* zinc blende CdS (space group F4̄3m): r2SCAN lattice constant a 5.878 Å, density 4.726 g/cm³, mean distance to the nearest neighbour 2.545 Å, shortest distance from S to its first shell of neighbours 2.545 Å, longest distance from S to its first shell of neighbours 2.545 Å; vs measured: a = 5.82 Å (zincblende, 300 K), density 4.82 g/cm³ (cubic)